Computed values

Task: estimate the HSE06 hybrid DFT result for tellurium substituting for sulfur (Te<sub>S</sub>) in BaMgS<sub>2</sub>O<sub>8</sub> (No. 148) (1 in 8).
Answer: substitution energy E<sub>sub</sub> 4.27 eV

Q: What does HSE06 hybrid DFT give for a film with its surfaces parallel to the (100) planes of CaFeC (about 12 Å thick (on the ordered crystal's own axes), with Y for the outermost Ca)?
A: The work function φ is 3.66 eV.

Q: What does DFT (PBEsol) give for HfZrCo2Ni2In2 (P-4m2)?
A: The total magnetic moment per atom is 0.18 μ_B/atom.

Task: estimate the r2SCAN meta-GGA result for a neutral indium-on-palladium antisite defect (In<sub>Pd</sub>) in PdIn<sub>2</sub> (No. 140) (24-atom cell).
Answer: mean outward displacement of first-shell atoms from the defect site 0.104 Å and maximum host-atom displacement Δr<sub>max</sub> 0.160 Å

Task: estimate the HSE06 hybrid DFT result for Ta<sub>5</sub>VNi<sub>2</sub> (No. 115) (remark: doubtful: it includes the strain energy of another functional's geometry).
Answer: mixing energy relative to Ta<sub>3</sub>Ni and V<sub>3</sub>Ni in the Pm-3n structure 23.40 meV atom⁻¹

Task: estimate the Stillinger-Weber (force field) result for HgZn<sub>3</sub>STe<sub>3</sub> (No. 156).
Answer: isotropic shear modulus μ (Hill approximation) 22.00 GPa, Young's modulus (Voigt–Reuss–Hill average) 59.18 GPa, stiffness matrix element C11 95.03 GPa, stiffness matrix element C12 52.06 GPa, stiffness matrix element C13 45.01 GPa and stiffness matrix element C33 97.51 GPa

Q: What does r2SCAN meta-GGA give for Zr substituting for Y in YSeF (P-6m2) (1 in 8)?
A: The maximum atom-resolved spin moment is 0.392 Bohr magnetons.

Task: estimate the optB86b-vdW+SOC result for a neutral rubidium-site vacancy (V<sub>Rb</sub>) (6-fold site) in Rb<sub>3</sub>CrH<sub>6</sub> (No. 225) (40-atom cell).
Answer: M<sub>tot</sub> per cell 11 Bohr magnetons, maximum atom-resolved spin moment 2.740 Bohr magnetons and magnitude of the largest atomic orbital magnetic moment 0.270 Bohr magnetons